Simulation summary

PET-OMAD-S+D3(BJ) (machine-learned potential) run on NbSCl2 (space group C2) finished: bulk modulus B = 35 GPa